* VTaNbC3 in I4mm: DFT (LDA) lattice constant a 3.062 Å, lattice constant c 12.99 Å, density 9.836 g/cm³, mean distance to the nearest neighbour 2.112 Å
* beta-silicon nitride, -2.25% biaxial strain in the (10-10) plane: PET-OMAD-S (machine-learned potential) energy relative to the unstrained cell 15.19 meV/atom, mean in-plane stress, positive in tension -10.59 GPa
* Co7 Ge6 Ti4 in Im3̄m, cubic: DFT-r2SCAN volume 12.9 Å³/atom
* Co1 Ru1 in Cmmm, orthorhombic: DFT-PBE density 10.28 g/cm³, mean distance to the nearest neighbour 2.545 Å, lattice constant a 2.726 Å, lattice constant b 4.409 Å, lattice constant c 4.299 Å, mean distance from the Co site to its 14 nearest neighbours 2.737 Å
* Ga3Al2Sb5 in R3m, +1.5% biaxial strain in the (0001) plane: PET-MAD-S 1.6 (machine-learned potential) volume 29.8 Å³/atom
* Ge1 Pb1 in F4̄3m, cubic, -0.8% uniaxial strain along [111]: DFT (LDA) volume 31.1 Å³/atom
* Ga2 Ge2 Te5 in P3̄m1, trigonal: rVV10 (remark: without LO-TO splitting) top optical phonon 164 cm-1
* Bi2 O6 Ru1 V1 in P4/mmm, tetragonal: DFT (LDA) (remark: doubtful: it includes the strain energy of another functional's geometry) energy of formation -1.50 eV/atom